Computed values

short-circuited Pt/o-Hf0.5Zr0.5O2/Pt heterostructure (polar Pca2_1 phase, all layers (111)-oriented), 6 cation planes thick, ordered alloy, fcc Pt strained to fit the film, abrupt single-domain model, polarization counted from cubic fluorite, with 1/2 H added for each outermost cation at its top interface, polarized away from the top interface
functional: TASK on r2SCAN+rVV10 geometries
remark: not checked against measurements; an electrode reconstructed in the reference capacitor
shift of the top interface's electron barrier from the stoichiometric interface's: -0.37 eV

ferroelectric Pca2_1 HfO2(001) film sandwiched between W(110) electrodes under short-circuit conditions, 8 cation planes thick, bcc W strained to fit the film, abrupt single-domain model, polarization counted from cubic fluorite, with 1/2 O added and 1/2 H added for each outermost cation at its top interface, polarized away from the top interface
functional: RPBE on r2SCAN+rVV10 geometries
remark: not checked against measurements
shift of the top interface's electron barrier from the stoichiometric interface's: 0.15 eV